Calculated properties

Crystal, Space group, Functional, Electron band mass [m0]
CsAl3P6O20, #41, r²SCAN, 0.53
ilmenite-type MnTiO3, -, r2SCAN+U, 4.50